First-principles data

HSEsol gives monoclinic Sc5YC2 (C2/m) a mean density of states in a window of roughly ±0.4 eV centred on E_F of 0.742 states/eV per atom and an enthalpy of mixing ΔH_mix from the Immm end members Y3C and Sc3C of 20.93 meV atom⁻¹.

HSE gives the (100) surface of YNiO3 (Pnma) (5.5 Å film) a magnetic moment of 0.20 μB per atom.